DFT results

crystal  symmetry  case  method  substitution energy [eV]
zirconium scandium nitride ZrSc3N4  Pm-3m  N-site C (CN) (next to 6 Sc), 1/16 substitution  PBEsol  3.2